Relaxed structures from a DFT study of interstitial H near the interface of pseudomorphic Ge on Si(001)

They can include metastable forms and reference structures, such as a clean host or a free molecule. Learned potentials proposed many of the starting structures, and made any amorphous part.

A periodic cell (Ge120HSi120, charge -1), relaxed in r2SCAN:
241
Lattice="12.174 0 0 0 12.174 0 0 0 33.8162" pbc="T T T"
Ge 7.917 0.611 0.717
Ge 11.568 1.827 0.714
Ge 3.045 3.044 0.714
Ge 6.697 4.262 0.715
Ge 10.349 5.478 0.717
Ge 1.828 6.696 0.715
Ge 5.479 7.915 0.718
Ge 9.133 9.131 0.717
Ge 0.612 10.349 0.717
Ge 4.263 11.567 0.715
Ge 0.001 0.001 2.179
Ge 3.654 1.219 2.179
Ge 7.306 2.437 2.18
Ge 10.958 3.651 2.18
Ge 2.436 4.87 2.178
Ge 6.088 6.088 2.179
Ge 9.741 7.304 2.18
Ge 1.219 8.522 2.18
Ge 4.87 9.741 2.18
Ge 8.523 10.957 2.18
Ge 1.827 0.61 3.636
Ge 5.479 1.827 3.636
Ge 9.132 3.044 3.637
Ge 0.61 4.261 3.636
Ge 4.262 5.478 3.636
Ge 7.914 6.696 3.636
Ge 11.567 7.913 3.636
Ge 3.044 9.131 3.637
Ge 6.697 10.349 3.636
Ge 10.349 11.566 3.636
Ge 6.087 0 5.096
Ge 9.739 1.217 5.097
Ge 1.218 2.435 5.096
Ge 4.87 3.652 5.096
Ge 8.522 4.87 5.097
Ge 0.001 6.087 5.096
Ge 3.653 7.304 5.096
Ge 7.305 8.522 5.096
Ge 10.957 9.739 5.096
Ge 2.434 10.957 5.096
Ge 7.913 0.608 6.555
Ge 11.565 1.826 6.555
Ge 3.043 3.043 6.555
Ge 6.696 4.261 6.555
Ge 10.348 5.479 6.555
Ge 1.826 6.696 6.555
Ge 5.478 7.913 6.555
Ge 9.13 9.131 6.555
Ge 0.608 10.348 6.555
Ge 4.26 11.565 6.555
Ge -0.001 0 8.016
Ge 3.651 1.217 8.015
Ge 7.303 2.434 8.015
Ge 10.956 3.652 8.015
Ge 2.434 4.869 8.015
Ge 6.086 6.087 8.015
Ge 9.738 7.304 8.015
Ge 1.216 8.521 8.015
Ge 4.869 9.739 8.015
Ge 8.521 10.956 8.015
Ge 1.825 0.608 9.475
Ge 5.477 1.826 9.474
Ge 9.129 3.042 9.474
Ge 0.607 4.26 9.475
Ge 4.26 5.478 9.474
Ge 7.912 6.696 9.474
Ge 11.564 7.912 9.474
Ge 3.042 9.131 9.474
Ge 6.694 10.348 9.474
Ge 10.347 11.565 9.475
Ge 6.085 0 10.934
Ge 9.737 1.217 10.935
Ge 1.215 2.434 10.936
Ge 4.867 3.651 10.934
Ge 8.519 4.868 10.933
Ge 12.172 6.086 10.935
Ge 3.649 7.304 10.933
Ge 7.302 8.521 10.934
Ge 10.955 9.738 10.934
Ge 2.433 10.956 10.935
Ge 7.911 0.608 12.393
Ge 11.562 1.825 12.395
Ge 3.041 3.043 12.394
Ge 6.693 4.26 12.392
Ge 10.345 5.475 12.392
Ge 1.824 6.694 12.393
Ge 5.475 7.914 12.392
Ge 9.129 9.129 12.393
Ge 0.607 10.347 12.394
Ge 4.259 11.566 12.393
Ge 3.649 1.217 13.855
Ge 7.301 2.434 13.853
Ge 10.952 3.651 13.856
Ge 2.431 4.869 13.854
Ge 6.08 6.086 13.851
Ge 9.734 7.3 13.852
Ge 1.215 8.52 13.853
Ge 4.868 9.74 13.852
Ge 8.52 10.955 13.852
Ge 12.171 12.173 13.855
Ge 1.822 0.608 15.313
Ge 5.476 1.827 15.311
Ge 9.125 3.042 15.312
Ge 0.605 4.259 15.312
Ge 4.257 5.477 15.311
Ge 7.905 6.694 15.308
Ge 11.561 7.906 15.306
Ge 3.042 9.132 15.309
Ge 6.696 10.346 15.309
Ge 10.344 11.564 15.311
Ge 6.088 -0.001 16.77
Ge 9.732 1.215 16.776
Ge 1.213 2.434 16.777
Ge 4.864 3.652 16.776
Ge 8.508 4.869 16.773
Ge 12.17 6.085 16.776
Ge 3.65 7.307 16.771
Ge 7.298 8.518 16.774
Ge 10.95 9.731 16.767
Ge 2.432 10.956 16.776
Si 7.906 0.613 18.182
Si 11.558 1.825 18.179
Si 3.04 3.043 18.181
Si 6.687 4.259 18.184
Si 10.335 5.478 18.171
Si 1.827 6.695 18.176
Si 5.474 7.906 18.182
Si 9.126 9.126 18.174
Si 0.6 10.34 18.171
Si 4.263 11.567 18.174
Si 3.661 1.217 19.532
Si 7.284 2.432 19.545
Si 10.938 3.656 19.527
Si 2.442 4.875 19.533
Si 6.069 6.079 19.546
Si 9.733 7.301 19.534
Si 1.215 8.52 19.532
Si 4.868 9.74 19.528
Si 8.52 10.954 19.528
Si 12.166 12.163 19.524
Si 1.824 0.6 20.866
Si 5.456 1.855 20.923
Si 9.117 3.041 20.895
Si 0.6 4.267 20.866
Si 4.262 5.441 20.924
Si 7.905 6.689 20.894
Si 11.562 7.909 20.894
Si 3.044 9.133 20.892
Si 6.695 10.348 20.889
Si 10.34 11.568 20.893
Si 6.081 0.002 22.241
Si 1.179 2.422 22.189
Si 3.656 7.301 22.241
Si 10.955 9.74 22.249
Si 9.731 1.217 22.26
Si 4.746 3.61 22.343
Si 8.503 4.863 22.261
Si 0.002 6.083 22.254
Si 7.302 8.52 22.252
Si 2.432 10.96 22.252
Si 7.902 0.606 23.606
Si 11.571 1.834 23.601
Si 6.656 4.241 23.59
Si 10.34 5.477 23.609
Si 1.831 6.722 23.607
Si 5.48 7.899 23.613
Si 9.129 9.132 23.611
Si 0.602 10.358 23.613
Si 4.276 11.544 23.607
Si 2.788 2.958 23.802
H 1.478 2.523 24.78
Si 0.008 0.015 24.964
Si 3.698 1.164 24.998
Si 7.312 2.441 24.964
Si 10.971 3.659 24.964
Si 2.442 4.939 24.997
Si 6.101 6.074 24.965
Si 9.746 7.308 24.97
Si 1.215 8.536 24.97
Si 4.873 9.723 24.971
Si 8.523 10.96 24.97
Si 1.837 0.614 26.322
Si 5.507 1.817 26.336
Si 9.14 3.051 26.319
Si 0.623 4.267 26.321
Si 4.279 5.499 26.337
Si 7.92 6.695 26.327
Si 11.569 7.915 26.334
Si 3.044 9.133 26.336
Si 6.698 10.347 26.331
Si 10.356 11.569 26.323
Si 9.747 1.223 27.684
Si 1.227 2.44 27.68
Si 4.87 3.651 27.684
Si 8.527 4.87 27.689
Si 12.17 6.083 27.693
Si 3.658 7.312 27.701
Si 7.307 8.521 27.691
Si 10.96 9.744 27.689
Si 2.428 10.96 27.694
Si 6.098 12.171 27.701
Si 11.577 1.83 29.044
Si 3.044 3.044 29.049
Si 6.696 4.261 29.045
Si 9.134 9.132 29.05
Si 4.261 11.563 29.05
Si 7.926 0.608 29.053
Si 10.347 5.485 29.055
Si 1.823 6.698 29.051
Si 5.482 7.921 29.058
Si 0.612 10.342 29.056
Si 0.003 0.001 30.407
Si 3.657 1.219 30.408
Si 7.308 2.437 30.408
Si 10.959 3.653 30.407
Si 2.438 4.872 30.408
Si 6.089 6.088 30.41
Si 9.737 7.306 30.415
Si 1.218 8.519 30.416
Si 4.875 9.746 30.417
Si 8.53 10.957 30.414
Si 1.83 0.61 31.769
Si 5.482 1.827 31.77
Si 9.134 3.045 31.77
Si 0.611 4.262 31.769
Si 4.262 5.481 31.771
Si 7.912 6.698 31.775
Si 11.566 7.911 31.776
Si 3.046 9.133 31.774
Si 6.702 10.352 31.776
Si 10.355 11.566 31.774
Si 6.091 0.004 33.13
Si 9.742 1.219 33.127
Si 1.22 2.435 33.125
Si 4.872 3.654 33.126
Si 8.524 4.87 33.128
Si 0.001 6.085 33.129
Si 3.655 7.306 33.129
Si 7.305 8.524 33.131
Si 10.961 9.739 33.13
Si 2.437 10.959 33.128

A periodic cell (Ge120HSi120, net moment 1 μB), relaxed in r2SCAN:
241
Lattice="12.174 0 0 0 12.174 0 0 0 33.8162" pbc="T T T"
Ge 7.918 0.609 0.718
Ge 11.57 1.827 0.715
Ge 3.051 3.044 0.714
Ge 6.701 4.264 0.717
Ge 10.351 5.478 0.717
Ge 1.828 6.697 0.716
Ge 5.482 7.917 0.717
Ge 9.134 9.131 0.72
Ge 0.612 10.348 0.716
Ge 4.265 11.567 0.715
Ge 0.003 0 2.179
Ge 3.656 1.219 2.179
Ge 7.309 2.436 2.179
Ge 10.961 3.652 2.179
Ge 2.439 4.87 2.177
Ge 6.089 6.089 2.179
Ge 9.742 7.303 2.18
Ge 1.218 8.522 2.179
Ge 4.871 9.741 2.18
Ge 8.523 10.956 2.182
Ge 1.829 0.609 3.635
Ge 5.483 1.827 3.636
Ge 9.135 3.044 3.636
Ge 0.614 4.261 3.635
Ge 4.264 5.479 3.636
Ge 7.914 6.696 3.637
Ge 11.566 7.912 3.637
Ge 3.043 9.13 3.636
Ge 6.695 10.349 3.638
Ge 10.35 11.566 3.637
Ge 6.087 0.001 5.098
Ge 9.741 1.218 5.096
Ge 1.22 2.435 5.096
Ge 4.873 3.653 5.095
Ge 8.524 4.87 5.095
Ge 0.001 6.086 5.095
Ge 3.651 7.304 5.095
Ge 7.303 8.521 5.096
Ge 10.955 9.738 5.096
Ge 2.434 10.956 5.096
Ge 7.914 0.609 6.555
Ge 11.568 1.827 6.555
Ge 3.046 3.044 6.555
Ge 6.698 4.261 6.556
Ge 10.349 5.478 6.555
Ge 1.825 6.695 6.556
Ge 5.476 7.912 6.556
Ge 9.128 9.13 6.556
Ge 0.607 10.347 6.555
Ge 4.26 11.565 6.555
Ge 12.173 -0.001 8.015
Ge 3.652 1.217 8.015
Ge 7.305 2.435 8.015
Ge 10.958 3.652 8.015
Ge 2.435 4.869 8.014
Ge 6.085 6.086 8.015
Ge 9.736 7.303 8.014
Ge 1.213 8.52 8.015
Ge 4.865 9.737 8.015
Ge 8.519 10.955 8.015
Ge 1.825 0.608 9.475
Ge 5.478 1.826 9.474
Ge 9.131 3.043 9.475
Ge 0.609 4.261 9.475
Ge 4.259 5.477 9.476
Ge 7.91 6.695 9.476
Ge 11.561 7.912 9.475
Ge 3.039 9.129 9.475
Ge 6.692 10.346 9.475
Ge 10.346 11.564 9.474
Ge 9.737 1.216 10.934
Ge 1.216 2.434 10.934
Ge 4.868 3.651 10.934
Ge 8.519 4.868 10.934
Ge 12.17 6.086 10.934
Ge 3.647 7.303 10.935
Ge 7.299 8.52 10.934
Ge 10.951 9.738 10.935
Ge 2.43 10.955 10.934
Ge 6.084 12.173 10.933
Ge 7.91 0.607 12.393
Ge 11.562 1.825 12.394
Ge 3.041 3.043 12.395
Ge 6.692 4.26 12.394
Ge 10.345 5.476 12.394
Ge 1.821 6.695 12.395
Ge 5.473 7.911 12.394
Ge 9.124 9.129 12.395
Ge 0.604 10.347 12.394
Ge 4.257 11.565 12.393
Ge 3.647 1.216 13.853
Ge 7.299 2.432 13.851
Ge 10.952 3.65 13.853
Ge 2.428 4.868 13.852
Ge 6.08 6.085 13.853
Ge 9.734 7.301 13.852
Ge 1.211 8.521 13.854
Ge 4.864 9.739 13.851
Ge 8.516 10.955 13.855
Ge 12.169 12.172 13.854
Ge 1.821 0.608 15.312
Ge 5.473 1.824 15.311
Ge 9.123 3.04 15.309
Ge 0.603 4.258 15.31
Ge 4.253 5.476 15.309
Ge 7.908 6.693 15.307
Ge 11.559 7.911 15.31
Ge 3.039 9.131 15.309
Ge 6.688 10.347 15.312
Ge 10.342 11.563 15.312
Ge 9.732 1.215 16.774
Ge 1.21 2.433 16.775
Ge 4.858 3.649 16.772
Ge 8.511 4.865 16.769
Ge 12.167 6.084 16.771
Ge 3.647 7.305 16.769
Ge 7.3 8.518 16.771
Ge 10.95 9.736 16.775
Ge 2.428 10.955 16.774
Ge 6.078 12.172 16.776
Si 7.905 0.607 18.178
Si 11.556 1.824 18.178
Si 3.035 3.04 18.181
Si 6.683 4.259 18.173
Si 10.337 5.473 18.169
Si 1.821 6.697 18.17
Si 5.475 7.908 18.172
Si 9.122 9.13 18.177
Si 0.602 10.345 18.177
Si 4.252 11.565 18.181
Si 3.636 1.212 19.542
Si 7.288 2.435 19.528
Si 10.951 3.654 19.529
Si 2.43 4.875 19.525
Si 6.079 6.083 19.533
Si 9.73 7.296 19.524
Si 1.215 8.519 19.529
Si 4.868 9.733 19.525
Si 8.514 10.956 19.536
Si 12.167 12.172 19.531
Si 1.808 0.601 20.907
Si 5.467 1.821 20.898
Si 9.115 3.048 20.881
Si 0.609 4.264 20.883
Si 4.254 5.471 20.895
Si 7.906 6.695 20.891
Si 11.557 7.903 20.88
Si 3.047 9.125 20.884
Si 6.685 10.347 20.895
Si 10.341 11.565 20.895
Si 9.704 1.223 22.241
Si 12.169 6.085 22.248
Si 3.646 7.3 22.25
Si 10.933 9.718 22.241
Si 1.194 2.44 22.253
Si 4.854 3.644 22.261
Si 8.513 4.87 22.252
Si 7.292 8.52 22.253
Si 2.418 10.935 22.253
Si 6.066 12.167 22.262
Si 7.896 0.607 23.614
Si 11.511 1.879 23.585
Si 3.027 3.026 23.623
Si 6.687 4.258 23.613
Si 10.339 5.491 23.61
Si 1.825 6.681 23.611
Si 5.469 7.909 23.613
Si 9.115 9.134 23.612
Si 0.596 10.274 23.585
Si 4.236 11.56 23.623
H 1.474 0.493 23.891
Si 0.195 0.066 24.824
Si 3.654 1.214 24.997
Si 7.312 2.439 24.975
Si 10.942 3.675 24.979
Si 2.438 4.861 24.973
Si 6.085 6.086 24.973
Si 9.736 7.314 24.971
Si 1.216 8.495 24.98
Si 4.877 9.74 24.973
Si 8.549 10.971 24.974
Si 5.492 1.831 26.333
Si 9.132 3.048 26.339
Si 0.61 4.259 26.333
Si 4.261 5.477 26.335
Si 7.913 6.696 26.332
Si 11.563 7.909 26.339
Si 3.046 9.132 26.333
Si 6.712 10.354 26.328
Si 10.416 11.589 26.283
Si 1.864 0.621 26.402
Si 6.1 0.003 27.691
Si 9.761 1.208 27.671
Si 1.218 2.448 27.72
Si 4.877 3.653 27.695
Si 8.522 4.872 27.697
Si 0 6.084 27.696
Si 3.655 7.306 27.693
Si 7.311 8.527 27.69
Si 10.967 9.76 27.672
Si 2.445 10.946 27.719
Si 7.932 0.607 29.042
Si 9.142 9.14 29.041
Si 11.562 1.83 29.059
Si 3.054 3.052 29.062
Si 6.698 4.265 29.057
Si 10.35 5.478 29.057
Si 1.828 6.697 29.053
Si 5.484 7.915 29.051
Si 0.608 10.343 29.058
Si 4.278 11.564 29.059
Si 0.005 0.001 30.412
Si 3.66 1.219 30.414
Si 7.315 2.433 30.407
Si 10.956 3.654 30.419
Si 2.442 4.876 30.419
Si 6.092 6.091 30.415
Si 9.745 7.312 30.407
Si 1.219 8.52 30.416
Si 4.881 9.738 30.418
Si 8.531 10.959 30.409
Si 1.832 0.609 31.773
Si 5.489 1.827 31.771
Si 9.132 3.045 31.778
Si 0.613 4.262 31.774
Si 4.267 5.484 31.778
Si 7.92 6.701 31.772
Si 11.567 7.912 31.776
Si 3.048 9.132 31.773
Si 6.706 10.348 31.775
Si 10.354 11.566 31.775
Si 6.093 0.001 33.129
Si 9.743 1.217 33.13
Si 1.223 2.435 33.129
Si 4.877 3.654 33.127
Si 8.524 4.873 33.129
Si 0.003 6.086 33.13
Si 3.657 7.309 33.132
Si 7.312 8.523 33.132
Si 10.96 9.74 33.13
Si 2.439 10.957 33.129

A periodic cell (Ge120HSi120, net moment 1 μB), relaxed in r2SCAN:
241
Lattice="12.174 0 0 0 12.174 0 0 0 33.8162" pbc="T T T"
Ge 7.91 0.62 0.724
Ge 11.562 1.838 0.723
Ge 3.035 3.059 0.729
Ge 6.691 4.274 0.726
Ge 10.344 5.492 0.725
Ge 1.823 6.71 0.726
Ge 5.478 7.929 0.729
Ge 9.128 9.142 0.723
Ge 0.605 10.36 0.723
Ge 4.258 11.577 0.725
Ge 12.171 0.011 2.185
Ge 3.649 1.229 2.186
Ge 7.301 2.446 2.186
Ge 10.953 3.663 2.185
Ge 2.429 4.883 2.19
Ge 6.084 6.099 2.188
Ge 9.736 7.316 2.187
Ge 1.214 8.535 2.187
Ge 4.868 9.753 2.19
Ge 8.52 10.967 2.186
Ge 1.824 0.616 3.641
Ge 5.477 1.834 3.641
Ge 9.129 3.051 3.641
Ge 0.604 4.27 3.643
Ge 4.258 5.486 3.642
Ge 7.911 6.704 3.642
Ge 11.563 7.922 3.642
Ge 3.042 9.139 3.642
Ge 6.696 10.357 3.643
Ge 10.347 11.573 3.641
Ge 6.086 0.008 5.101
Ge 9.738 1.224 5.099
Ge 1.216 2.442 5.099
Ge 4.868 3.659 5.099
Ge 8.52 4.876 5.1
Ge 12.171 6.095 5.101
Ge 3.65 7.312 5.1
Ge 7.303 8.529 5.1
Ge 10.955 9.746 5.1
Ge 2.433 10.964 5.1
Ge 7.914 0.613 6.557
Ge 11.565 1.829 6.556
Ge 3.043 3.046 6.556
Ge 6.695 4.264 6.557
Ge 10.347 5.482 6.558
Ge 1.825 6.699 6.557
Ge 5.478 7.916 6.556
Ge 9.13 9.134 6.557
Ge 0.609 10.351 6.557
Ge 4.261 11.569 6.556
Ge 0 0.002 8.015
Ge 3.652 1.22 8.014
Ge 7.305 2.437 8.015
Ge 10.957 3.655 8.015
Ge 2.436 4.872 8.014
Ge 6.087 6.09 8.015
Ge 9.739 7.307 8.016
Ge 1.217 8.524 8.015
Ge 4.869 9.741 8.014
Ge 8.522 10.959 8.015
Ge 1.828 0.607 9.472
Ge 5.48 1.825 9.471
Ge 9.133 3.042 9.472
Ge 0.612 4.259 9.471
Ge 4.262 5.477 9.472
Ge 7.914 6.695 9.472
Ge 11.567 7.912 9.473
Ge 3.045 9.13 9.472
Ge 6.696 10.346 9.471
Ge 10.349 11.564 9.472
Ge 9.741 1.215 10.93
Ge 1.22 2.432 10.93
Ge 4.872 3.65 10.929
Ge 8.524 4.867 10.929
Ge 0.005 6.084 10.929
Ge 3.654 7.303 10.931
Ge 7.306 8.52 10.931
Ge 10.958 9.738 10.931
Ge 2.436 10.955 10.931
Ge 6.087 12.17 10.928
Ge 7.915 0.6 12.384
Ge 11.569 1.819 12.386
Ge 3.047 3.038 12.386
Ge 6.699 4.255 12.385
Ge 10.354 5.47 12.384
Ge 1.83 6.691 12.388
Ge 5.481 7.908 12.387
Ge 9.133 9.125 12.387
Ge 0.612 10.342 12.388
Ge 4.263 11.56 12.388
Ge 3.655 1.212 13.847
Ge 7.304 2.425 13.84
Ge 10.96 3.643 13.844
Ge 2.439 4.862 13.845
Ge 6.092 6.08 13.844
Ge 9.748 7.295 13.84
Ge 1.221 8.516 13.847
Ge 4.873 9.734 13.845
Ge 8.525 10.95 13.845
Ge 0.004 12.168 13.847
Ge 1.83 0.601 15.303
Ge 5.483 1.818 15.302
Ge 9.132 3.026 15.293
Ge 0.613 4.25 15.298
Ge 4.267 5.467 15.3
Ge 7.925 6.682 15.293
Ge 11.57 7.902 15.301
Ge 3.049 9.122 15.302
Ge 6.7 10.34 15.301
Ge 10.352 11.555 15.301
Ge 9.743 1.206 16.764
Ge 1.221 2.426 16.765
Ge 4.873 3.642 16.767
Ge 8.521 4.848 16.752
Ge 0.004 6.073 16.76
Ge 3.659 7.293 16.761
Ge 7.32 8.508 16.751
Ge 10.961 9.728 16.763
Ge 2.442 10.948 16.764
Ge 6.093 12.167 16.766
Si 5.5 7.893 18.149
Si 7.919 0.599 18.17
Si 11.569 1.814 18.167
Si 3.047 3.033 18.169
Si 6.702 4.248 18.168
Si 10.346 5.449 18.15
Si 1.832 6.681 18.161
Si 9.136 9.119 18.166
Si 0.615 10.335 18.163
Si 4.268 11.555 18.168
Si 3.656 1.208 19.526
Si 7.309 2.424 19.527
Si 10.958 3.637 19.524
Si 2.437 4.859 19.527
Si 6.094 6.075 19.521
Si 9.732 7.27 19.496
Si 1.225 8.506 19.513
Si 4.902 9.718 19.496
Si 8.53 10.947 19.526
Si 0.006 12.161 19.519
Si 11.56 7.868 20.846
Si 3.081 9.097 20.844
Si 1.824 0.599 20.884
Si 5.481 1.818 20.888
Si 9.133 3.037 20.89
Si 0.609 4.246 20.887
Si 4.268 5.466 20.883
Si 7.917 6.688 20.883
Si 6.704 10.34 20.885
Si 10.358 11.564 20.886
Si 4.875 3.643 22.248
Si 8.522 4.868 22.25
Si 0.001 6.074 22.245
Si 3.662 7.291 22.243
Si 7.312 8.517 22.247
Si 10.924 9.681 22.183
Si 2.502 10.927 22.181
Si 6.088 12.167 22.249
Si 9.737 1.21 22.254
Si 1.224 2.424 22.252
Si 0.726 10.008 23.354
Si 7.906 0.62 23.614
Si 11.537 1.913 23.604
Si 3.053 3.026 23.609
Si 6.696 4.264 23.612
Si 10.337 5.512 23.609
Si 1.844 6.646 23.601
Si 5.485 7.907 23.607
Si 9.13 9.144 23.615
Si 4.265 11.553 23.615
H 0.305 11.263 24.292
Si 3.654 1.209 24.969
Si 7.299 2.445 24.978
Si 10.939 3.707 24.983
Si 2.446 4.841 24.976
Si 6.088 6.089 24.973
Si 9.73 7.327 24.976
Si 1.247 8.44 24.981
Si 4.877 9.733 24.971
Si 8.519 10.973 24.969
Si 12.057 0.345 25.232
Si 5.472 1.835 26.337
Si 9.121 3.061 26.341
Si 0.608 4.279 26.339
Si 4.261 5.484 26.335
Si 7.908 6.709 26.336
Si 11.559 7.929 26.333
Si 3.047 9.142 26.331
Si 6.696 10.359 26.335
Si 1.86 0.671 26.402
Si 10.281 11.599 26.403
Si 6.08 0.012 27.7
Si 9.703 1.255 27.74
Si 1.224 2.484 27.738
Si 4.867 3.664 27.702
Si 8.515 4.886 27.701
Si 0 6.106 27.698
Si 3.65 7.315 27.695
Si 7.303 8.535 27.697
Si 10.959 9.753 27.701
Si 2.426 10.962 27.699
Si 7.882 0.635 29.087
Si 11.559 1.846 29.07
Si 3.051 3.082 29.088
Si 6.69 4.277 29.063
Si 10.346 5.493 29.058
Si 1.825 6.715 29.06
Si 5.475 7.929 29.058
Si 9.127 9.145 29.058
Si 0.604 10.365 29.065
Si 4.254 11.58 29.058
Si 12.168 0.018 30.425
Si 3.647 1.234 30.423
Si 7.284 2.46 30.44
Si 10.952 3.672 30.427
Si 2.436 4.903 30.439
Si 6.082 6.105 30.421
Si 9.736 7.319 30.419
Si 1.215 8.538 30.422
Si 4.864 9.755 30.419
Si 8.515 10.971 30.421
Si 1.822 0.625 31.784
Si 5.464 1.844 31.794
Si 9.124 3.06 31.786
Si 0.605 4.28 31.786
Si 4.261 5.504 31.793
Si 7.91 6.711 31.78
Si 11.562 7.927 31.781
Si 3.04 9.147 31.783
Si 6.691 10.361 31.781
Si 10.342 11.579 31.782
Si 6.083 0.013 33.139
Si 9.734 1.231 33.137
Si 1.213 2.451 33.138
Si 4.859 3.671 33.145
Si 8.516 4.886 33.139
Si 12.17 6.103 33.14
Si 3.651 7.326 33.145
Si 7.3 8.535 33.137
Si 10.953 9.753 33.136
Si 2.431 10.972 33.138
